r2SCAN gives the (101) surface of Sr2MgPt4Sn3 [P-4m2] (ending in half a plane of Sr over PtSn) a vacuum work function of 3.1 eV. r2SCAN predicts that N interstitial migration in zinc-blende ZnSe (charge state +1, unpaired electrons: 2) (remark: If the spin changes on the way, to 0 unpaired electrons, the barrier in r2SCAN could be as low as 0.99 eV; If the spin changes on the way, to 0 unpaired electrons, the barrier in HSE06 could be as low as 1.06 eV; In r2SCAN, in the smaller cell, this record's own spin lies at only 0.99 eV at the highest saddle of the path with 0 unpaired electrons) has a 3D migration barrier of 1.31 eV. r2SCAN predicts that a (100) slab of cubic Co4 Mg1 Sc1 [F4̄3m, cubic] (terminated by 2 Co over Sc) has a vacuum work function of 4.2 eV. r²SCAN with HSE06 band edges predicts that a vacant S site in tetragonal Cu₃AsS₄ (defect formation energy minimized over growth conditions) (remark: further charges may be stable) has a formation energy in the 0 charge state with the Fermi level at the valence band maximum of 0.92 eV.